At the r²SCAN level, Al_Y-Al_Y in C-type Y2O3 (charge state 0, Y site with 6 O neighbours at 2.25–2.33 Å and Y site with 6 O neighbours at 2.28 Å) (remark: such values missed their lab check) shows an initial-state ΔBE(O 1s) vs. defect-free crystal (single atom at r = 3.4 Å from defect center) of -0.52 eV, an initial-state ΔBE(O 1s) vs. defect-free crystal (single atom at r = 3.6 Å from defect center) of -0.08 eV, an initial-state ΔBE(O 1s) vs. defect-free crystal (single atom at r = 3.7 Å from defect center) of 0.06 eV, an initial-state ΔBE(O 1s) vs. defect-free crystal (single atom at r = 3.8 Å from defect center) of 0.10 eV and an initial-state ΔBE(O 1s) vs. defect-free crystal (single atom at r = 5.2 Å from defect center) of -0.23 eV.
At the harmonic transition-state theory on optB88-vdW//rev-vdW-DF2 level, the reaction (CH3)3CNH* → CH3C(CH3)NH* + CH3* on Hf/N-terminated HfN(100) (remark: the same calculation in rev-vdW-DF2 missed its lab check on barriers) shows a log10(kf/s⁻¹) at 200 °C of -0.7, a log10(kf/s⁻¹) at 300 °C of 1.7, a log10(kf/s⁻¹) at 400 °C of 3.4 and a log10 of the site-normalized backward rate constant in s⁻¹ at unit coverages, 300 °C of -1.6.
According to DD-r²SCAN, Li_Ga-Mg_Ga in GaN (net magnetization 2 μB (q = +1), 1 μB (q = 0)) (remark: the same atoms are lower as another defect; from an extrapolated curve; such values missed their lab check) has a Franck–Condon energy EFC in final charge state +1, from the ground-state geometry of initial charge state 0 of 0.93 eV and an electron–phonon coupling strength (Huang–Rhys factor) in charge state +1, from the geometry of charge state 0 of 22.
According to r²SCAN, PtAl2 in Fm-3m, cubic (fluorite structure, equibiaxial tensile strain in the (100) plane, relaxed along the plane normal) (remark: past the first instability in r2SCAN) has a volumetric strain under a biaxial strain of 24% of 32.5 %, a volumetric strain under a biaxial strain of 26% of 36.1 %, a volumetric strain under a biaxial strain of 28% of 39.9 % and a volumetric strain under a biaxial strain of 30% of 43.7 %.
According to LC-ωPBE-D3(BJ)/SMD//B3LYP-D4, Si–Si bond cleavage by water in the Si cluster model SiF3-SiH2F in the aqueous phase (microsolvated by 3 additional waters, in pure water, associative channel) (remark: this method missed its lab check; the change with temperature is unreliable) has a log10(k_Eyring/s⁻¹) per bond at 80 °C in pure water of -3.0 and a log10(k_Eyring/s⁻¹) per bond at 160 °C in pure water of -1.6.
According to HSE06 on r²SCAN geometries, an O atom (bonded to 3 In; 3.18 Å from the defect) at an O vacancy holding one H (charge +1; as H on metal; the missing O was bonded to 3 In and 1 Ga; nearest metals In at 2.0 Å, In at 2.1 Å, Ga at 2.1 Å, In at 2.7 Å and Ga at 3.7 Å) in In-Ga-O in the amorphous phase (In:Ga at. ratio 3:1) (remark: such values missed their lab check; a learned potential made the glass) has a C_Q(¹⁷O) of 3.33 MHz.
At the r²SCAN level, Nb migration by the vacancy mechanism in Ru2Al3 in I4/mmm (starting from Nb on Ru's site and a vacancy of Ru, whose lowest pair has Nb moved to Al's site) (remark: not checked against measurements; the host rearranges differently round the pair and the lone vacancy) shows a solute–vacancy binding energy (positive = attractive) of 0.17 eV.
According to LAK on r²SCAN geometries, an O atom (bonded to 1 In, 1 Ga and 1 Zn at 1.81 to 2.11 Å) in a-InGaZnO (In:Ga:Zn = 2:1:2) (non-defective cell, melt-quench realization 6) (remark: such values missed their lab check; a learned potential made the glass) has a C_Q(¹⁷O) of 4.23 MHz.
At the r²SCAN with semicore states level, a Ga atom (bonded to 4 O at 1.81 to 1.89 Å) (the 2nd highest in coupling of 3 such) in amorphous In-Ga-Zn oxide (In:Ga:Zn = 2:3:1) (defect-free, quenched sample 4) (remark: such values missed their lab check; a learned potential made the glass) shows a C_Q(⁷¹Ga) of -19.5 MHz.
According to r²SCAN on HSE06 geometries, Pt on Zr's site in monoclinic ZrO2 in P21/c (charge -1, spin 1/2, about C1 symmetry, nucleus: O with 1 Pt at 2.15 Å and 3 Zr at 2.16 to 2.39 Å, 2.15 Å from the atom with the most spin) (remark: this charge is never the stable one) has a ¹⁷O CQ of -4.08 MHz and a spin density integrated over the atom's Voronoi cell of 0.009 electrons.
According to r²SCAN+rVV10, C_i in stibnite Sb2S3 in Pnma, orthorhombic has a shortest C–S bond length, q = +4 of 1.68 Å, a shortest C–S bond length, q = +2 of 1.80 Å and a shortest C–S bond length, q = -2 of 1.74 Å.
At the PBEsol ΔSCF on HSE06 geometries level, an O atom (bonded to 1 Si at 1.62 Å and 1 Hf at 1.98 Å with an angle of 130°; 2.4 Å from the defect's centre; 1.5 Å into the amorphous SiO2 from the interface) at interstitial H (charge -1; 1.5 Å into the amorphous SiO2 from the interface) in a stack of HfO2 on SiO2 (both amorphous) (remark: atoms' shifts narrowly missed their lab check; one small model of the interface) shows an O 1s core-level shift (CLS) referenced to the same atom in the defect-free cell of -2.35 eV, a contribution of initial-state effects to the oxygen 1s XPS shift compared with the same atom without the defect of -2.15 eV and a final-state contribution to the O 1s core-level shift relative to the same atom without the defect of -0.20 eV.
According to DD-RSH-CAM, In_Ge in ordered GeSe0.75S0.25 in P-1, triclinic (ordered alloy, host site 2i (neighbors: 1 × S, 2 × Se, ⟨d⟩ = 2.53 Å)) (remark: this method missed its lab check) has a maximum stable charge state, q_max of 1 e and a lowest charge state that is stable of -1 e.
According to r²SCAN+rVV10, Mn_In in ordered In0.75Al0.25As in P-43m, cubic (chemically ordered alloy) has a Bader charge on Mn for defect charge state q = 0 of 0.95 e and a Bader charge on Mn for defect charge state q = -1 of 0.95 e.
According to HSE06-D3(BJ) on r²SCAN+rVV10 geometries, a 6-layer stack of BN in Ab Bc Ca Ab Ca Ab stacking (site letters run upward through the stack, cations lowercase and anions uppercase) (remark: not checked against measurements) has a potential step (top vacuum minus bottom vacuum) of 345.6 mV and a vertical 2D polarization (up is positive) of 3.06 pC/m.
At the harmonic transition-state theory on RPBE//rev-vdW-DF2 level, the reaction AlH3(N(CH3)3)* → AlH2(N(CH3)3)* + H* on Al/Ni-terminated NiAl(110) precovered with 3.0 (EtCp) per nm² (slab cell with a surface area of 1.64 nm²) (remark: any barrier to entering the layer is left out; may be too fast, as any rise to the separated fragments isn't counted) shows a log₁₀ of the reaction probability per gas-surface collision at 300 °C, without blocking by the layer of -5.3.
According to optB86b-vdW on r²SCAN geometries, solute Fe atoms in Ti2N in P42/mnm, tetragonal (chemical-potential range limited by precipitation of the pure elements or by vacancies forming spontaneously, without other compounds as competing phases) (remark: the same calculation in r2SCAN missed its lab check) has an activation energy for Ti-vacancy-mediated diffusion at equilibrium under Ti-rich conditions, referenced to the most stable site of 5.98 eV and an activation energy for Ti-vacancy-mediated diffusion at equilibrium under N-rich conditions, referenced to the most stable site of 3.56 eV.
At the DD-RSH-CAM level, Ag_Y in rhombohedral YOF in R-3m, rhombohedral (remark: a lower state may be missing; the carriers may be the host's own; a charge may not be stable; a further charge may be stable) shows a lowest charge state that is stable of -4 e.
According to PBEsol, H_i-Vac_V in VSi2 in P6222, hexagonal (remark: not checked against measurements) has a relative formation energy of H (most stable site = 0) under extreme V-rich conditions, at which a native defect forms at no energy cost of 3.10 eV, a relative formation energy of H (most stable site = 0) under extreme Si-rich conditions, at which a native defect forms at no energy cost of 0.00 eV and a relative formation energy of H (most stable site = 0) at chemical potentials midway between the two limits of 1.32 eV.
At the RPBE level, hcp Ru (11-23)[1-100] symmetric tilt grain boundary containing Cl (solute coverage of one atom per 0.83 nm²) (remark: the same calculation in r2SCAN missed its lab check) shows an impurity segregation energy from substitutional solution in bulk ruthenium, energetically most favourable site (negative if bound) of -2.00 eV.
According to LAK on r²SCAN geometries, an O atom (bonded to 1 Ga and 2 Zn; 2.68 Å from the defect) at interstitial H (charge -1; as a hydroxyl; nearest metals Zn at 2.4 Å, Zn at 2.5 Å, Ga at 2.6 Å, Zn at 2.7 Å and Ga at 3.2 Å) in Ga-Zn-O in the amorphous phase (Ga:Zn at. ratio 1:2) (remark: such values missed their lab check; a learned potential made the glass; the structure isn't a minimum in HSE06; metals trap two of the electrons, and in HSE06 such forms are almost never as stable as charge +1; includes a lasting rearrangement of the glass) has a C_Q(¹⁷O) of 5.28 MHz.
At the PBEsol on HSE06 geometries level, P_Ge-V_Ge in Ge (at the measured lattice, charge -2, spin 1/2, about Cs symmetry, nucleus: Ge with 4 Ge at 2.46 to 2.53 Å, 2.53 Å from the atom with the most spin, mean of 2 alike) (remark: probably depends on the cell's size; sensitive to the k-mesh) shows a spin density integrated over the atom's Voronoi cell of 0.054 electrons.
According to HSE06 on r²SCAN geometries, a Zn atom (bonded to 4 O; 3.84 Å from the defect) at an O vacancy with one H 2.8 Å away (charge -1; as H on metal; the missing O was bonded to 3 In; the metals nearest to the vacant site are In at 1.4 Å, Zn at 2.0 Å, Zn at 2.4 Å, In at 2.5 Å and Zn at 3.2 Å) in In-Zn-O in the amorphous phase (In:Zn at. ratio 2:1) (remark: such values missed their lab check; a learned potential made the glass; the structure isn't a minimum in HSE06; it may ionize in a larger cell; metals trap two of the electrons, and in HSE06 such forms are almost never as stable as charge +1) has a nuclear quadrupole coupling constant C_Q of ⁶⁷Zn of 18.0 MHz.
According to DD-PBE0 on HSE06 geometries, Ca_Al-Si_Al in α-Al2O3 in R-3c, rhombohedral (charge -1, spin 1/2, about C1 symmetry, nucleus: O with 1 Si at 1.72 Å and 3 Al at 1.90 to 2.06 Å, 1.72 Å from the atom with the most spin) (remark: this charge is never the stable one) has an a_iso(¹⁷O) of -73.4 MHz, a uniaxial hyperfine constant b of the oxygen-17 nucleus (A∥ = a + 2b) of -6.48 MHz, a ¹⁷O CQ of -2.81 MHz and a spin density integrated over the atom's Voronoi cell of 0.041 electrons.
According to HSE06-D3(BJ)//r²SCAN+rVV10, the reaction Cd(acac)* + F* + Hacac(g) → Cd(acac)2* + HF(g) at a top Cd atom (originally bonded to 7 F) on CdF2(111) (1.50 nm² cell) (remark: not checked against measurements) has a reaction energy of the ligand's uptake of 0.06 eV.
According to RPBE on rescaled rev-vdW-DF2 geometries, a single Sn impurity on a subsurface Ni site 5.2 Å deep in ferromagnetic Ni(100) (remark: the same calculation in rev-vdW-DF2 missed its lab check on pure metals) has an E_subst(Sn_Ni) relative to α-Sn(s) and ferromagnetic Ni(s) of -0.05 eV.
According to HSE06, an O vacancy with added NH near the interface of amorphous SiO2 on amorphous InGaZnO4 (1.6 Å into the amorphous SiO2 from interface 1) (remark: one site in one model; the passivant doesn't stay bonded at the defect; this method missed its lab check) has a trap energy ET − EV for the +2/0 transition, with respect to the a-InGaZnO4 valence band of 0.11 eV.
According to PBEsol, the Ag solute atom at the (111) surface of Al in Fm-3m, cubic (unreconstructed vicinal (332) surface, close-packed B-type steps (triangular microfacet), terrace width 13.1 Å, one Ag per 8.5 Å of step length, relative to Ag substituting for a surface Al atom at the terrace center) (remark: not checked against measurements; sensitive to the k-mesh) has a site energy for substitution of a step-edge Al atom of -0.25 eV, a site energy of the solute embedded in the lower terrace in place of a top-layer aluminum atom at the step foot of 0.06 eV, a site energy as a step-attached adatom (extra Al atom referenced to the bulk) of 0.02 eV and a site energy as a terrace adatom (extra Al atom referenced to the bulk) of 0.79 eV.
At the HISS level, Ga_As near the Al2O3/In0.5Ga0.5As(001) heterointerface on the cation-terminated face (In0.5Ga0.5As side of interface 2 between the lower cation-terminated In0.5Ga0.5As(001) surface and Al2O3, depth 7.9 Å, site bonded to 2 Ga and 2 In) (remark: one site in one model; the same calculation in HSE06 missed its lab check) shows an energy of the +1/0 transition level relative to the valence-band edge of In0.5Ga0.5As of 0.03 eV and an energy of the 0/-1 transition level relative to the valence-band edge of In0.5Ga0.5As of 0.52 eV.
At the ωB97M-V/SMD//B3LYP-D4 with no outer waters level, the aqueous [WO(H2PO4)(OH)2(H2O)2] complex (distorted octahedral, doublet, ligand bound by 1 phosphoryl O, protonated at phosphoryl O ×2; ligand, in any protonation state: phosphate) shows an IAO-derived charge on the tungsten atom of 1.92 e, a q_IAO(H2PO4 ligand) of -0.72 e, a mean IAO fragment charge per aquo ligand of 0.16 e, an average OH ligand charge (IAO) of -0.43 e, an O(oxo) IAO charge of -0.66 e and an IAO charge on the most positive H of 0.450 e.
At the r²SCAN+rVV10 level, vacancy-compensated Y-doped Pca2₁ HfO2, Y on 6.25% of cation sites and vacancies on 1.56% of O sites ((001) epitaxial film, biaxial strain of -2%, alloy modelled by one Hf30Y2O63 SQS, spatially uniform switching where the spacer layers turn polar and the polar layers turn into spacers) shows an anion switching displacement relative to the cations (mean) of 0.564 Å and a Z* of an anion averaged over its travel of -2.02 e.
At the LDA level, monoclinic P21/c HfO2 co-doped with Ca (6.25%) and Nb (12.5%) on the cation sublattice (fully relaxed, single Hf26Nb4Ca2O64 SQS) (remark: not checked against measurements) shows an ε∞ (mean) of 5.17.